First-principles data

| crystal | space group | system | functional | result |
|---|---|---|---|---|
| Ba2SrFe2SnO9 | No. 164 | - | rMS-RPBEl | net magnetic moment μ 0.53 μ_B/atom |
| Mg4RhAu2Ag | No. 166 | neutral magnesium monovacancy (V_Mg) (next to 1 Ag, 4 Au, 6 Mg and 3 Rh), supercell size: 32 atoms | TPSS | N(E) within ~0.4 eV of EF 0.355 states/eV per atom |